Simulation summary

- BeCuGaS$_3$ in Cm: DFT-PBEsol (remark: doubtful) hole effective mass (harmonic mean over directions) 1.042 mₑ
- Zr2AgAl in P4/mmm: DFT-r2SCAN average DOS within approximately ±0.2 eV of the Fermi level 0.804 states/eV per atom, average Fermi velocity 3.606 10⁵ m/s